Within the study of doping limits (r²SCAN, against HSE06's band edges), Lu3BiO6 (space group R-3) is found to have an n-type doping limit (E_CBM − EF) of 2.18 eV and a p-type dopability limit above the valence band edge of 0.62 eV.
tetragonal BeCdSn2P4 (space group No. 82) was studied in the study of doping limits (r²SCAN, against HSE06's band edges), where its n-type doping limit (E_CBM − EF) equals 0.145 eV and its p-type dopability limit above the valence band edge equals 0.22 eV.
Within the study of doping limits (r²SCAN, against HSE06's band edges), triclinic SrSi7As10 (space group No. 1) is found to have an n-type doping limit (E_CBM − EF) of -0.10 eV, a p-type dopability limit above the valence band edge of 0.21 eV and a lower of the two doping limits, each measured into the gap from its band edge of -0.10 eV.
Within the study of doping limits (r²SCAN, against HSE06's band edges), cubic ordered Hg0.75Cd0.25Te (space group No. 215) is found to have an n-type doping limit (E_CBM − EF) of -0.694 eV and a p-type dopability limit above the valence band edge of -0.27 eV.
cubic Pr2Zr2O7 (praseodymium zirconate) (space group No. 227) was studied in the study of doping limits (r²SCAN, against HSE06's band edges), where its n-type doping limit (E_CBM − EF) equals 0.677 eV and its p-type dopability limit above the valence band edge equals 1.31 eV.
Within the study of doping limits (r²SCAN, against HSE06's band edges), Hg3SeS2 (space group Cc) is found to have an n-type doping limit (E_CBM − EF) of -1.133 eV and a p-type dopability limit above the valence band edge of 0.12 eV.
Within the study of doping limits (r²SCAN, against HSE06's band edges), chalcopyrite silver gallium selenide is found to have an n-type doping limit (E_CBM − EF) of 0.27 eV and a p-type dopability limit above the valence band edge of -0.25 eV.
monoclinic SmSb3Se6 (space group No. 11) was studied in the study of doping limits (r²SCAN+rVV10, against HSE06's band edges), where its n-type doping limit (E_CBM − EF) equals 0.24 eV and its p-type dopability limit above the valence band edge equals 0.13 eV.
AgAlP2S6 (space group C2) was studied in the study of doping limits (r²SCAN+rVV10, against HSE06's band edges), where its n-type doping limit (E_CBM − EF) equals 1.55 eV and its p-type dopability limit above the valence band edge equals 0.12 eV.
CuZn2GaTe4 (space group I-42m) was studied in the study of doping limits (r²SCAN, against HSE06's band edges), where its n-type doping limit (E_CBM − EF) equals 0.82 eV and its p-type dopability limit above the valence band edge equals 0.07 eV.
cubic ordered Hg0.25Cd0.75Se (space group No. 215) was studied in the study of doping limits (r²SCAN+rVV10, against HSE06's band edges), where its n-type doping limit (E_CBM − EF) equals -0.57 eV and its p-type dopability limit above the valence band edge equals -0.10 eV.
Within the study of doping limits (r²SCAN, against HSE06's band edges), tetragonal LiAlTe2 (lithium aluminum telluride) (space group No. 122) is found to have an n-type doping limit (E_CBM − EF) of 0.87 eV, a p-type dopability limit above the valence band edge of 0.29 eV and a lower of the two doping limits, each measured into the gap from its band edge of 0.29 eV.
triclinic Cu2MoO4 (space group No. 2) was studied in the study of doping limits (r²SCAN, against HSE06's band edges), where its n-type doping limit (E_CBM − EF) equals 0.79 eV.
tetragonal AgCuHgSnS4 (space group No. 82) was studied in the study of doping limits (r²SCAN, against HSE06's band edges), where its n-type doping limit (E_CBM − EF) equals -0.09 eV and its p-type dopability limit above the valence band edge equals 0.45 eV.
chalcopyrite copper aluminum ditelluride was studied in the study of doping limits (r²SCAN+rVV10, against HSE06's band edges), where its n-type doping limit (E_CBM − EF) equals 1.437 eV and its p-type dopability limit above the valence band edge equals -0.33 eV.
Within the study of doping limits (r²SCAN, against HSE06's band edges), rhombohedral boron carbide is found to have an n-type doping limit (E_CBM − EF) of 2.40 eV and a p-type dopability limit above the valence band edge of 0.47 eV.
Within the study of doping limits (r²SCAN, against HSE06's band edges), orthorhombic NaGe3P3 (space group No. 26) is found to have an n-type doping limit (E_CBM − EF) of 0.07 eV and a p-type dopability limit above the valence band edge of 0.71 eV.
Within the study of doping limits (r²SCAN+rVV10, against HSE06's band edges), monoclinic CsAuSnSe3 (space group No. 12) is found to have an n-type doping limit (E_CBM − EF) of 0.211 eV.
rhombohedral Zn2Sc2O5 (space group No. 160) was studied in the study of doping limits (r²SCAN, against HSE06's band edges), where its n-type doping limit (E_CBM − EF) equals 2.00 eV and its p-type dopability limit above the valence band edge equals 1.71 eV.
Within the study of doping limits (r²SCAN, against HSE06's band edges), orthorhombic ZnSiN2 (space group Pna21) is found to have an n-type doping limit (E_CBM − EF) of 0.75 eV, a p-type dopability limit above the valence band edge of 1.45 eV and a lower of the two doping limits, each measured into the gap from its band edge of 0.75 eV.
sulvanite-type Cu3VTe4 (space group P-43m) was studied in the study of doping limits (r²SCAN, against HSE06's band edges), where its n-type doping limit (E_CBM − EF) equals -0.15 eV, its p-type dopability limit above the valence band edge equals -0.31 eV and its lower of the two doping limits, each measured into the gap from its band edge equals -0.31 eV.
orthorhombic Cu3VSe2S2 (space group No. 35) was studied in the study of doping limits (r²SCAN, against HSE06's band edges), where its n-type doping limit (E_CBM − EF) equals -0.013 eV and its p-type dopability limit above the valence band edge equals -0.60 eV.
CaV2O6 (space group Pbcn) was studied in the study of doping limits (r²SCAN, against HSE06's band edges), where its n-type doping limit (E_CBM − EF) equals 0.55 eV and its p-type dopability limit above the valence band edge equals 1.70 eV.
monoclinic Na2GeS3 (space group No. 14) was studied in the study of doping limits (r²SCAN, against HSE06's band edges), where its n-type doping limit (E_CBM − EF) equals 1.10 eV.
monoclinic SrCaMgSi2O7 (space group No. 4) was studied in the study of doping limits (r²SCAN, against HSE06's band edges), where its n-type doping limit (E_CBM − EF) equals 0.50 eV and its p-type dopability limit above the valence band edge equals 1.91 eV.
cubic ordered Mg0.75Zn0.25S (space group No. 215) was studied in the study of doping limits (r²SCAN+rVV10, against HSE06's band edges), where its n-type doping limit (E_CBM − EF) equals 0.052 eV and its p-type dopability limit above the valence band edge equals 0.37 eV.
Within the study of doping limits (r²SCAN, against HSE06's band edges), tetragonal Zn5In2Te8 (space group No. 119) is found to have an n-type doping limit (E_CBM − EF) of 0.20 eV and a p-type dopability limit above the valence band edge of 0.47 eV.
orthorhombic Cu2GeSeS2 (space group No. 44) was studied in the study of doping limits (r²SCAN+rVV10, against HSE06's band edges), where its n-type doping limit (E_CBM − EF) equals -0.10 eV, its p-type dopability limit above the valence band edge equals -0.51 eV and its lower of the two doping limits, each measured into the gap from its band edge equals -0.51 eV.
Within the study of doping limits (r²SCAN+rVV10, against HSE06's band edges), Al2S3 (space group Cc) is found to have an n-type doping limit (E_CBM − EF) of -0.33 eV and a p-type dopability limit above the valence band edge of 0.28 eV.
chalcopyrite BeSnP2 was studied in the study of doping limits (r²SCAN, against HSE06's band edges), where its n-type doping limit (E_CBM − EF) equals -0.02 eV and its p-type dopability limit above the valence band edge equals -0.08 eV.
Within the study of doping limits (r²SCAN, against HSE06's band edges), monoclinic Sr3Ga2As4 (space group No. 15) is found to have an n-type doping limit (E_CBM − EF) of 0.12 eV and a p-type dopability limit above the valence band edge of -0.51 eV.
Within the study of doping limits (r²SCAN, against HSE06's band edges), NaSi2N3 (space group Cmc21) is found to have an n-type doping limit (E_CBM − EF) of 1.62 eV and a p-type dopability limit above the valence band edge of -0.19 eV.